With LAK, we obtain for Cs2SnCl4Br2 (space group I4/mmm) an enthalpy of formation of -1.8 eV atom⁻¹.
With DFT (LDA), we obtain for YCuOS (space group R-3m) (remark: doubtful: it includes the strain energy of another functional's geometry) an enthalpy of formation of -2.3 eV atom⁻¹.